Calculated properties

## Mo$_3$Al$_8$ (#12), Mo 3d5/2 core level
HSE06 results
binding energy from the Fermi level: 226.03 eV

## ordered InSb$_{0.5}$As$_{0.5}$ (#115), In 3d5/2 core level
HSE06 results
binding energy from the Fermi level: 441.52 eV

## ordered Sn$_{0.125}$Ge$_{0.875}$ (#215), Sn 3d5/2 core level
HSE06 results
binding energy from the Fermi level: 482.49 eV

## Gd$_2$BiO$_2$ (#139), Gd 3d5/2 core level
HSE06 results
binding energy from the Fermi level: 1182.59 eV

## ordered InSb$_{0.75}$As$_{0.25}$ (#215), In 3d5/2 core level
HSE06 results
binding energy from the Fermi level: 441.57 eV

## chalcopyrite CdSnAs2 (I-42d), Cd 3d5/2 core level
HSE06 results
binding energy from the Fermi level: 402.25 eV